Calculated properties

WC run on Sr3In2O6 (I4/mmm) finished: calculated smallest direct gap = 1.697 eV
ωB97X run on Bi3SbS3Te3 (Pm), -1.6% uniaxial strain parallel to [010] finished: calculated smallest direct gap = 4.802 eV
GGA-PBEsol run on NaAlAsH (P63mc), -2% uniaxial strain parallel to [11-20] finished: calculated smallest direct gap = 2.377 eV
HSE06 run on BaIn2P2 (R-3m) finished: calculated smallest direct gap = 0.616 eV